According to RPBE//r2SCAN+rVV10, the etch step (*O)TiF3 + HF(g) + H2O(g) → *OH + H2O(g) + TiF4(g) (HF breaking the last Ti-O back bond, with H2O as the proton's relay; once the site has reacted with 2 HF; Ti in place of the reacting Si atom; the site also has a dative bond to *OH) on SiO2(101) surface in the α-cristobalite phase with a silanol number of 4.9 OH/nm² (single silanols) (1.63 nm² cell) (remark: r2SCAN+rVV10 missed its lab check on barriers; a higher saddle may lie on the way; the saddle covers only a later part of the step) has an activation barrier (from an intermediate) of 0.25 eV, a TS energy relative to isolated reactants of -0.02 eV and an overall energy barrier (largest increase from any state to a subsequent one, including desorption) of 1.07 eV. At the HSE06-D3(BJ)//r2SCAN+rVV10 with a CCSD(T) cluster correction level, the reaction Si3H8(g) + H* → Si2H5* + SiH4(g) (exchange with a surface group; the molecule's Si atom gives one of its own H atoms to the leaving group, and takes the surface's) at a surface Si atom on H-passivated Si(111) (1.15 nm² cell) (remark: not checked against measurements; the saddle covers only part of the step) shows an activation energy from the adsorbed state of 1.79 eV, a TS energy relative to isolated reactants of 1.36 eV, an activation barrier for the reverse reaction, starting from the adsorbed products of 2.11 eV and an overall energy barrier including desorption (largest rise from any state to a subsequent one) of 1.79 eV.